Calculated properties

Formula & Space group & System & Theory & Remark & Result \\
\hline
Ir2RhAl4 & R-3m & - & PET-OMat-S (machine-learned potential) & without LO-TO splitting & highest-frequency Γ mode without LO–TO splitting 350 cm⁻¹ \\
SnInAu$_6$ & P$\bar{6}$m2 & - & PET-OMAD-S (machine-learned potential) & - & elastic constant C$_{44}$ 18.55 GPa; Poisson's ratio (Voigt–Reuss–Hill average) 0.452; polycrystalline longitudinal elastic wave velocity v$_l$ 2.881 km/s; aggregate shear-wave velocity V$_S$ 0.856 km/s; Θ$_D$ (elastic) 110.5 K \\
CdAlAg$_{10}$ & C2/m & -1.5% biaxial strain parallel to (010) & PET-OMAD-S (machine-learned potential) & - & elastic strain energy 3.934 meV atom⁻¹; average in-plane stress (tensile positive) -2.529 GPa \\
InCaAsSe & R3m & - & DFT (LDA) & doubtful: the gap is so narrow that the bands may be inverted & electron effective mass m* 0.04 mₑ \\
LaFeNb2O7Br & P4/mmm & - & PET-OMat-S (machine-learned potential) & - & bulk modulus B$_0$ 130 GPa \\
Al$_2$Cu$_3$Ti & P6$_3$/mmc & - & DFT-PBEsol & without LO-TO splitting & highest-frequency Γ mode without LO–TO splitting 337 cm⁻¹ \\
C14H8S6 & P21/c & at 3 GPa & r2SCAN+D3(BJ) & - & hole eff. mass (directional harmonic avg.) 1.746 mₑ \\
C$_6$H$_4$ClNO & P2$_1$ & +2% biaxial strain parallel to (100) & r2SCAN+D4 & doubtful & electron effective mass m* 4.46 mₑ \\